First-principles data

- ScAlSi2 (space group #164): HSE06 formation enthalpy -0.4 eV per atom
- CdZn4SeTe4 (space group Cm): r²SCAN directionally averaged hole effective mass (harmonic mean) 0.306 m_e